VWTa<sub>4</sub> (P4/mmm) by DFT (r2SCAN) → average DOS within approximately ±0.2 eV of the Fermi level 1.171 states/eV per atom
fluorite-type CoSi<sub>2</sub> (Fm-3m), +2% biaxial strain in the (001) plane by DFT (r2SCAN) → average DOS within approximately ±0.2 eV of the Fermi level 0.333 states/eV per atom, Fermi-surface average of v<sub>F</sub> 7.612 10⁵ m/s, orientationally averaged unscreened plasma frequency 6.433 eV, unscreened plasma energy in the basal plane 6.548 eV, c-axis unscreened plasma energy 6.197 eV, direction-averaged ρλ 9.475 10⁻¹⁶ Ω m² [lab value: unstrained CoSi2 (Fm-3m): plasma energy 5.8 eV (optical)]
In3Ga (Pm-3m), on the lattice of In3Sn by BEEF-vdW (remark: doubtful) → average DOS within approximately ±0.2 eV of the Fermi level 0.676 states/eV per atom, Fermi-surface average of v<sub>F</sub> 8.234 10⁵ m/s
ZrSc<sub>2</sub>N<sub>2</sub> (Immm) by DFT-LDA → average DOS within approximately ±0.2 eV of the Fermi level 0.499 states/eV per atom
TaV2Si6 (C222) by TPSS → average DOS within approximately ±0.2 eV of the Fermi level 0.478 states/eV per atom
V<sub>2</sub>ZrScAs<sub>2</sub> (I4mm) by HSE12s → average DOS within approximately ±0.2 eV of the Fermi level 0.329 states/eV per atom
L12 Rh<sub>3</sub>Ti, -3% uniaxial strain along [111] by HSE03 → average DOS within approximately ±0.2 eV of the Fermi level 0.643 states/eV per atom, Fermi-surface average of v<sub>F</sub> 5.318 10⁵ m/s, energy difference ΔE with respect to the unstrained lattice 18.50 meV atom⁻¹, uniaxial normal stress (compression negative) -14.60 GPa
Ga<sub>2</sub>AgNi<sub>2</sub> (P-3m1) by PBEsol+SOC → average DOS within approximately ±0.2 eV of the Fermi level 0.470 states/eV per atom
L12 TiIr3 (Pm-3m), at 20 GPa by DFT (PBEsol) → average DOS within approximately ±0.2 eV of the Fermi level 0.605 states/eV per atom, Fermi-surface average of v<sub>F</sub> 5.315 10⁵ m/s
Rh<sub>2</sub>Sb (P6<sub>3</sub>/mmc) by DFT-LDA → average DOS within approximately ±0.2 eV of the Fermi level 0.924 states/eV per atom
PdNb<sub>2</sub>Si<sub>2</sub> (Immm), +0.75% uniaxial strain along [100] by r²SCAN-L → average DOS within approximately ±0.2 eV of the Fermi level 0.336 states/eV per atom, energy difference ΔE with respect to the unstrained lattice 0.525 meV atom⁻¹, uniaxial normal stress (compression negative) 1.593 GPa
MnRbSe<sub>2</sub> (I-4m2) by DFT-LDA → average DOS within approximately ±0.2 eV of the Fermi level 0.429 states/eV per atom, Fermi-surface average of v<sub>F</sub> 3.259 10⁵ m/s, electron spin polarization in an energy window around E<sub>F</sub> 100 %, highest spin magnetic moment among all atomic sites 4.018 Bohr magnetons
Rh<sub>5</sub>Mg (R32), +2.4% biaxial strain in the (0001) plane by DFT (PBEsol) → average DOS within approximately ±0.2 eV of the Fermi level 1.465 states/eV per atom, energy difference ΔE with respect to the unstrained lattice 18.98 meV atom⁻¹, average in-plane stress (tensile positive) 8.536 GPa
TaCo2P2 (P-3m1) by hybrid DFT (HSE06) → average DOS within approximately ±0.2 eV of the Fermi level 0.367 states/eV per atom, Hill shear modulus 112.7 GPa, Hill-averaged Young's modulus 292.3 GPa, C<sub>11</sub> 372.1 GPa, C<sub>12</sub> 159.3 GPa, C<sub>13</sub> 180.6 GPa
ScCa<sub>2</sub>S<sub>3</sub> (P-3m1), on the lattice of Ca2YS3 by WC → average DOS within approximately ±0.2 eV of the Fermi level 0.318 states/eV per atom
Fe<sub>2</sub>Sr<sub>2</sub>OSe<sub>2</sub>F<sub>2</sub> (I4/mmm) by OFR2 → average DOS within approximately ±0.2 eV of the Fermi level 0.413 states/eV per atom, electron spin polarization in an energy window around E<sub>F</sub> -22.96 %, highest spin magnetic moment among all atomic sites 3.397 Bohr magnetons
CuPt<sub>2</sub>W (P4/mmm) by HISS+SOC → average DOS within approximately ±0.2 eV of the Fermi level 0.278 states/eV per atom, Fermi-surface average of v<sub>F</sub> 7.435 10⁵ m/s, Hill shear modulus 123.1 GPa, Hill-averaged Young's modulus 316.9 GPa, C<sub>11</sub> 467.9 GPa, C<sub>12</sub> 120.1 GPa
Rh<sub>2</sub>Zn<sub>7</sub> (P-31m) by r²SCAN+SOC → average DOS within approximately ±0.2 eV of the Fermi level 0.569 states/eV per atom
Al<sub>2</sub>CuRh<sub>3</sub> (P4/mmm) by DFT (PBEsol) → average DOS within approximately ±0.2 eV of the Fermi level 0.521 states/eV per atom, Hill shear modulus 101.1 GPa, Hill-averaged Young's modulus 261.9 GPa, C<sub>11</sub> 314.9 GPa, C<sub>12</sub> 162.4 GPa, C<sub>13</sub> 165.8 GPa
Sr2AgGa (Amm2) by DFT (r2SCAN) → average DOS within approximately ±0.2 eV of the Fermi level 0.776 states/eV per atom, Fermi-surface average of v<sub>F</sub> 4.172 10⁵ m/s, orientationally averaged unscreened plasma frequency 3.942 eV, direction-averaged ρλ 16.31 10⁻¹⁶ Ω m²
Sn<sub>2</sub>AlMgBa (I-4m2), +0.75% shear strain between [001] and [100] by TPSS → average DOS within approximately ±0.2 eV of the Fermi level 0.397 states/eV per atom
InAgTi<sub>2</sub> (P4/mmm) by hybrid DFT (HSE06) → average DOS within approximately ±0.2 eV of the Fermi level 0.451 states/eV per atom, electron spin polarization in an energy window around E<sub>F</sub> 19.51 %, highest spin magnetic moment among all atomic sites 0.911 Bohr magnetons
Hf<sub>2</sub>S (P-3m1) by LAK → average DOS within approximately ±0.2 eV of the Fermi level 0.235 states/eV per atom, Fermi-surface average of v<sub>F</sub> 5.703 10⁵ m/s
MgAg2Al2 (C2/m), at 4.5 GPa by SCAN+rVV10 → average DOS within approximately ±0.2 eV of the Fermi level 0.241 states/eV per atom